compound, functional, reaction barrier measured from the adsorbed reactant [eV], "transition-state level on the energy profile, with the gas-phase reactant as zero [eV]"
HCOOH(ads) → HCO(ads) + OH(ads) on Mo(321), RPBE//rev-vdW-DF2, 0.52, -0.54